| Compound | Space group | Method | Result |
|---|---|---|---|
| SrBaLi2P2(10-11) slab | P-3m1 | DFT (r2SCAN) | ionisation energy 2.60 eV |
| Ca2PbZrSi2O10 | P-1 | DFT (r2SCAN) | atomic volume 12.9 Å^3/atom |
| Al5Cu2Li3S10 | I-42d | DFT (r2SCAN) | atomic volume 19.0 Å^3/atom |
| AlPt4Mn3 | I4/mmm | DFT (r2SCAN) | shear modulus of elasticity 87 GPa; tensile modulus 226 GPa |
| SnHgCs2S4 | Pbca | r²SCAN+rVV10 | ρ 4.38 g/cc; signed distance to the hull of all other phases (positive above) 53 meV/atom; cohesion energy 3.14 eV/atom |
| Ca2Sr2Ba2RbH5S4(110) slab | Ccce | DFT (r2SCAN) | specific surface energy 0.53 J m-2 |
| In2PtSc3(11-20) slab | P-3m1 | DFT (r2SCAN) | specific surface energy 0.90 J m-2 |
| BeZn11Cd11CaO24 | P1 | B3LYP | calculated smallest direct gap 2.16 eV; ρ 5.81 g/cc; signed distance to the hull of all other phases (positive above) 37 meV/atom |